First-principles data

An In atom (neighbours O at 2.10, 2.15, 2.20 and 2.32 Å; nearest metal Zn at 3.15 Å; 2.25 Å from the defect) with the most spin in its sphere at an O vacancy holding one H (charge 0; as H on metal; the missing O was bonded to 1 In, 1 Ga and 1 Zn; nearest metals Zn at 2.1 Å, Ga at 2.2 Å, In at 2.3 Å, Zn at 2.8 Å and In at 3.0 Å) in amorphous InGaZnO4 of low density (5.24 g/cm³) was studied in HSE06 on r2SCAN geometries (remark: a learned potential made the glass; this form is never the stable one in HSE06), where its s-orbital spin population in the atom's PAW sphere equals 0.241 electrons, its on-site p spin magnetisation within the PAW radius equals 0.083 electrons and its d-projected spin population within the atomic PAW sphere equals 0.002 electrons.